Simulation summary

DFT-PBEsol run on monoclinic Al2Ga3InN6 (Cm), (001)-plane biaxial strain: -1% finished: energy difference ΔE with respect to the unstrained lattice = 3.053 meV per atom, mean in-plane normal stress in the tension-positive convention = -4.112 GPa
DFT-PBEsol run on orthorhombic NbKO3, (100)-plane biaxial strain: +1% finished: energy difference ΔE with respect to the unstrained lattice = 1.429 meV per atom, mean in-plane normal stress in the tension-positive convention = 1.970 GPa